crystal  space group  case  theory  result
VW3MoC4N  Cm  +2.25% uniaxial strain along [100]  SCAN  theoretical E_g 0.00 eV
rhombohedral AgCrS2  #160  +2% biaxial strain in (0001), no Poisson relaxation  PET-OMat-S (machine-learned potential)  strain energy 6.706 meV/atom; average in-plane normal stress (+ tensile, − compressive) 2.804 GPa
trigonal Cs2RbGe3I9  #164  -  PBE  m_h* (harmonic average over directions) 0.065 mₑ; modulus of rigidity (Hill average) 10.37 GPa; VRH-averaged elastic modulus E 26.11 GPa; elastic modulus C11 31.23 GPa; elastic modulus C12 10.19 GPa
tetragonal ordered Hf0.25Zr0.5Ti0.25O2  #82  +1% biaxial strain parallel to (001)  r²SCAN  unit-cell edge length a 5.075 Å; c-axis lattice parameter 10.38 Å; ρ_calc 6.668 g cm⁻³; mean nearest-neighbour distance 1.982 Å; smallest first-neighbour distance of oxygen 1.861 Å; longest center-to-vertex distance in the O coordination polyhedron 2.215 Å